{"formula": "NbSCl", "sg": "P63mc", "xc": "vdW-DF-cx", "V/N [Å³ per atom]": 19.1}
{"formula": "orthorhombic Au9Sr2", "sg": "Pmmm", "xc": "DFT (PBEsol)", "ΔE_f [eV/atom]": -0.40}
{"formula": "orthorhombic CdP2", "sg": "Pna21", "xc": "DFT (r2SCAN)", "calculated Kane parameter E_p for the transition across the lowest direct bandgap [eV]": 0.08, "calculated blueshift of the optical absorption onset from the electronic band gap [eV]": 0.35}
{"formula": "cubic Tl2Pd6B", "sg": "Fm-3m", "xc": "DFT (r2SCAN)", "transport spin polarization (negative if minority spins dominate) [%]": 0.0}